Calculated properties

We ran DFT (LDA) on a 2D sheet of titanium rhenium sulfide TiReS4 and found that its work function φ is 6.07 eV.

When a 2D sheet of Ga2SSeTe is calculated with DFT-r2SCAN (remark: doubtful), the work function φ is 5.32 eV.

We ran DFT-PBEsol on a 2D sheet of vanadium molybdenum oxide VMoO5 (+2% uniaxial strain in its plane, at right angles to a shortest lattice vector, other dimensions held) and found that its work function φ is 5.42 eV.

We ran PBEsol+SOC on a 2D sheet of niobium telluride NbTe2 (+1.2% biaxial strain in its plane) and found that its work function φ is 5.09 eV.

We ran RPBE on a 2D sheet of SnHfS2Se2 (remark: doubtful) and found that its work function φ is 5.95 eV.

When a sheet of Mo3ReS8 (+2% biaxial strain in its plane) is calculated with DFT-r2SCAN, the work function φ is 4.66 eV.

We ran DFT-PBE on a 2D sheet of HfTiSe2Te2 (on the lattice of HfZrSe2Te2) and found that its work function φ is 4.94 eV.

We ran DFT-PBE on a 2D sheet of niobium tungsten zirconium sulfide NbWZrS6 and found that its work function φ is 5.97 eV.